DFT results

- ReO3-type CaZrF<sub>6</sub>: PBEsol static dielectric constant 5.8
- SrPdAuSiGe (C2): r2SCAN+SOC D(E) averaged from about 0.4 eV below to about 0.4 eV above E<sub>F</sub> 0.420 states/eV per atom, ΔH<sub>mix</sub> relative to SrPdAuSi<sub>2</sub> (I-4m2) and SrPdAuGe<sub>2</sub> (I-4m2) -1.801 meV/atom